scheelite LuNbO$_{4}$, Mn$_{\mathrm{Nb}}$; r2SCAN with HSE06 band edges; transition level above valence band (+2/+1): 0.74 eV; transition level below conduction band (+2/+1): 4.61 eV; transition level above valence band (+1/0): 1.26 eV; transition level below conduction band (+1/0): 4.09 eV; transition level above valence band (0/-1): 2.71 eV; transition level below conduction band (0/-1): 2.64 eV
SrZn$_{2}$(AsO$_{4}$)$_{2}$ [P2$_{1}$/c], F$_{\mathrm{O}}$, reduced coordinates (0.42, 0.21, 0.57), position 4e; r2SCAN with HSE06 band edges; transition level above valence band (+1/-1): 3.26 eV; transition level below conduction band (+1/-1): 1.81 eV
DyOF [R-3m], C on O's site; r2SCAN with HSE06 band edges (remark: further charges may be stable; 4f levels left out); transition level above valence band (-1/-2): 4.29 eV; transition level below conduction band (-1/-2): 2.37 eV
Sc$_{3}$RuRh$_{2}$Ge$_{3}$ [Amm2], (011) slab, outermost layer a half layer of Ge, subsurface Sc, Sc, Ge and Ru; r²SCAN; work function: 4.0 eV
Ca2MnGaO5 [Ima2], (100) surface, ending in O over Mn; r²SCAN; work function: 5.9 eV
BaIr2F12 [P-1]; r2SCAN+rVV10; exfoliation energy: 17.5 meV/Å²; exfoliation energy: 28 meV/atom; layer ionisation energy: 8.13 eV
C$_{6}$H$_{2}$PO$_{2}$F$_{5}$ [P2$_{1}$], V$_{\mathrm{F}}$, 2a site (0.21, 0.46, 0.24), most favorable growth conditions for the defect; r2SCAN+rVV10 with HSE06 band edges; formation energy with Fermi level in mid gap: 1.52 eV
CaSc$_{2}$O$_{4}$ [Fd$\bar{3}$m], V$_{\mathrm{O}}$; r2SCAN with HSE06 band edges (remark: further charges may be stable); zero phonon line (hole capture at charge +1): 2.95 eV; relaxation energy (hole capture at charge +1): 0.91 eV; mean phonon energy (hole capture at charge +1): 59 meV; lower bound on the Huang Rhys factor (hole capture at charge +1): 15.3; classical barrier to nonradiative capture (hole capture at charge +1): 1.14 eV; emission peak if radiative (hole capture at charge +1): 2.04 eV
BaPtP [P2$_{1}$3], (110) slab, outermost layer Ba, subsurface BaPtP; r²SCAN; tensile surface stress averaged over directions: 0.6 N/m
scheelite-type LuVO$_{4}$, vanadium on the lutetium site; r2SCAN with HSE06 band edges (remark: further charges may be stable); emission width at 300 K (electron capture at charge +1): 0.54 eV
α-quartz SiO$_{2}$, C$_{\mathrm{O}}$-V$_{\mathrm{O}}$ associate; HSE (remark: C_O–v_O(0) has rearranged away from the named sites); binding energy (positive if they attract) (C_O(0) + v_O(0) → C_O–v_O(0)): 0.99 eV
LaNi$_{2}$B$_{2}$C [I4/mmm], V$_{\mathrm{C}}^{0}$, C-rich growth conditions; r²SCAN; unrelaxed formation energy: 1.45 eV; change of net moment: 0.0 μB
CsDyS$_{4}$ [P4/nbm]; r2SCAN+rVV10 (remark: 4f levels left out); energy above hull: 2 meV/atom; density: 4.67 g/cm³
Ba$_{2}$SrWO$_{6}$ [R$\bar{3}$], W$_{\mathrm{Sr}}$; r2SCAN with HSE06 band edges (remark: further charges may be stable); transition level above valence band (+5/+4): 0.95 eV; transition level below conduction band (+5/+4): 3.48 eV
SnF$_{4}$ [I4$_{1}$/amd], (100) slab, outermost layer F, subsurface SnF$_{2}$; r²SCAN; filled surface states above valence top: 0.45 eV; tensile surface stress averaged over directions: -1.1 N/m
CdZnSe$_{2}$ [Cm], Se$_{\mathrm{Cd}}$, 2a site (0, 0, 0), most favorable growth conditions for the defect; r2SCAN+rVV10 with HSE06 band edges; formation energy with Fermi level in mid gap: 1.56 eV
GeSb4Te4 [P-3m1], (0001) surface, ending in Sb over Sb and, on the other side, ending in Te over Sb; r2SCAN+rVV10; mean surface energy: 0.20 J/m²; mean tensile surface stress averaged over directions: 0.7 N/m
UPtGa$_{5}$ [P4/mmm], (100) slab, outermost layer 3 Ga, subsurface UPtGa$_{2}$ and, on the other side, outermost layer UPtGa$_{2}$, subsurface 3 Ga; r²SCAN; mean surface energy: 1.17 J/m²; mean tensile surface stress averaged over directions: 1.5 N/m
Mn$_{2}$TiS$_{6}$ [P$\bar{3}$m1], (0001) slab, outermost layer S, subsurface Mn, S and S, from the bulk band edges; HSE; ionization energy: 6.0 eV
K$_{3}$NbS$_{4}$ [Pnma], (011) slab, outermost layer S, subsurface KS, from the bulk band edges; r2SCAN+rVV10; electron affinity: 2.9 eV
ZnV$_{2}$O$_{6}$ [Pbcn], vanadium on the zinc site; r2SCAN with HSE06 band edges (remark: further charges may be stable); unpaired electrons (charge -3): 4
Ba$_{2}$NiCuP$_{2}$ [P$\bar{6}$m2]; r²SCAN; formation energy: -0.9 eV/atom
InAlAs2 [R3m], In vacancy; r2SCAN+rVV10 with HSE06 band edges (remark: further charges may be stable); zero phonon line (hole capture at charge 0): 0.78 eV; relaxation energy (hole capture at charge 0): 0.25 eV; mean phonon energy (hole capture at charge 0): 17 meV; lower bound on the Huang Rhys factor (hole capture at charge 0): 14.5; classical barrier to nonradiative capture (hole capture at charge 0): 0.29 eV; emission peak if radiative (hole capture at charge 0): 0.53 eV
monoclinic ZrO2 [P21/c], Mg on Zr's site next to N on O's site; r²SCAN; lowest energy found relative to the nearest pair (charge -3, 3.88 Å apart): -0.34 eV; lowest energy found relative to the nearest pair (charge -3, 4.05 Å apart): -0.28 eV; lowest energy found relative to the nearest pair (charge -3, 4.27 Å apart): -0.34 eV; lowest energy found relative to the nearest pair (charge -3, 4.4 Å apart): -0.38 eV; lowest energy found relative to the nearest pair (charge -3, 4.47 Å apart): -0.32 eV; lowest energy found relative to the nearest pair (charge -3, 4.52 Å apart): -0.27 eV
zinc-blende GaN, N$_{\mathrm{Ga}}$; r2SCAN with HSE06 band edges; transition level above valence band (+1/0): 1.49 eV; transition level below conduction band (+1/0): 1.51 eV; transition level above valence band (0/-1): 2.43 eV; transition level below conduction band (0/-1): 0.57 eV
monoclinic HfO$_{2}$, S$_{\mathrm{O}}$-Ta$_{\mathrm{Hf}}$ associate; PBE0 (remark: a level of S_O–Ta_Hf may be missing); transition level above valence band (+3/+1): 2.12 eV; transition level above valence band (+1/0): 4.70 eV; transition level above valence band (0/-1): 5.29 eV
Nd$_{2}$NCl$_{3}$ [Pbcn], (100) slab, outermost layer Cl, subsurface Nd; r²SCAN (remark: 4f levels left out); tensile surface stress averaged over directions: 0.8 N/m
V$_{x}$Cr$_{1-x}$Si$_{2}$ (x = 0.5) [P6$_{2}$22], randomly mixed alloy; r²SCAN; formation energy: -0.3 eV/atom
Ir3Si5 [P21/c], (010) surface, ending in half a plane of Ir2Si2 over Si, 2 Ir, Si, Si, 2 Si, 2 Ir, Si, Si, Ir, 2 Si, 2 Si, Ir, Si, Si, 2 Ir, 2 Si, Si, Si, 2 Ir, Si, Ir2Si2 and Si, from the bulk band edges; HSE; electron affinity: 3.5 eV
Hf$_{7}$ZrO$_{16}$ [P1], V$_{\mathrm{Zr}}$; HSE; transition level above valence band (-2/-4): 1.87 eV; transition level below conduction band (-2/-4): 4.04 eV
Sr$_{2}$CaBN$_{3}$ [P4/mmm], Si$_{\mathrm{B}}$; r2SCAN with HSE06 band edges (remark: further charges may be stable); unpaired electrons (charge 0): 1; unpaired electrons (charge -1): 0.00; unpaired electrons (charge -2): 1
Ge0.75Rh0.25Se [Pnma], random alloy; r2SCAN+rVV10 (remark: The cell didn't keep the structure that is given, since its atoms moved up to 2.2 Å from their sites, so its values are those of a distorted form); formation energy: -0.2 eV/atom